Calculations on Al2GaP3 (space group No. 36) with revPBE+D3(BJ) (remark: doubtful: it includes the strain energy of another functional's geometry) yield a mixing enthalpy with respect to P63mc GaP and P63mc AlP of 2.566 meV/atom.